Calculated properties

compound	symmetry	system	method	result
ordered Hf0.5Zr0.5O2	Pc, No. 7	Ga_Hf–Si_Hf center, polar orthorhombic phase, alternating Hf and Zr (001) layers, charge state -1, C1 symmetry	r2SCAN	mean distance from Si to 4 O neighbours (for the defect's Si) 1.660 Å; net spin moment 0 μB
beta-Ga2O3	C2/m	Si on Ga's site next to interstitial O, charge +1, at a 4-fold site of Ga and a 3-fold site of O, Cs symmetry	HSE06 at r²SCAN's lattice	mean distance from Si to 4 O neighbours (for the defect's Si) 1.633 Å; bond length O-O (at the defect) 1.403 Å
monoclinic zirconium oxide	-	Si_Zr–Si_Zr center, q = +1, point group C1	r2SCAN	mean distance from Si to 4 O neighbours (for the defect's Si with the shorter distance to its nearest O, 72-site cell, one k-point) 1.650 Å; mean distance from Si to 3 O neighbours (for the defect's Si with the longer distance to its nearest O, 72-site cell, one k-point) 1.791 Å; net spin moment 1 μB